Simulation summary

- ordered Mg0.2Zn0.8O (Cm, #8), under biaxial strain of -3.6% in the (100) plane: DFT-PBE (remark: doubtful: the differences between the cells may be largely numerical noise or rounding) average electron effective mass 0.19 m_0
- ilmenite-type lithium metatantalate: revPBE (remark: doubtful) average electron effective mass 2.76 m_0
- Al2BN3 (P3m1, #156): DFT-r2SCAN average electron effective mass 0.65 m_0
- ScBiO2Se (I4mm, #107): DFT-PBE average electron effective mass 0.33 m_0
- ordered SnS0.5Se1.5 (P-3m1, #164), under biaxial strain of -3% in the (0001) plane: PBE+D3(BJ) (remark: doubtful: the gap is so narrow that the bands may be inverted) average electron effective mass 0.32 m_0
- Li4TiCO6 (C2), -1% biaxial strain in the (001) plane: DFT-r2SCAN (remark: doubtful) average electron effective mass 7.18 m_0
- Au2ScGaSe4 (P-3m1, #164): r²SCAN+D3(BJ) average electron effective mass 0.13 m_0
- ordered Sn0.25Si0.75O2 (Pmm2, #25), [001] axis strained uniaxially by +1%: DFT-PBE average electron effective mass 0.33 m_0